Calculated properties

We ran SevenNet-0 (machine-learned potential) on Ta3Mo2 [R-3m] and found that its lowest optical phonon at the zone centre (negative if imaginary) is 88.03 cm⁻¹.